InAg$_2$Sc$_8$ in C2/m, monoclinic; DFT-r2SCAN; elastic modulus c$_{44}$: 39.5 GPa; elastic modulus c$_{55}$: 16.6 GPa; elastic modulus c$_{66}$: 41.5 GPa; elastic modulus c$_{15}$: -16.4 GPa; elastic modulus c$_{25}$: -0.3 GPa; elastic modulus c$_{35}$: 13.2 GPa
IrCs$_2$Cl$_5$F in I4mm, tetragonal; DFT-HSE06; theoretical smallest direct gap: 1.55 eV
In$_2$ScCa in Fm-3m, cubic; DFT-r2SCAN; nearest-neighbour bond length d(Ca–In): 3.19 angstrom; nearest-neighbour bond length d(Sc–In): 3.19 angstrom
C$_{10}$H$_{10}$N$_2$S$_6$ in P-1, triclinic; r2SCAN+rVV10 shifted to the HSE06 gap; refractive index at 589 nm at 19° to the c axis: 2.35; principal refractive index at 589 nm (25° from a): 1.87; refractive index at 589 nm in a direction 19° from the b axis: 2.57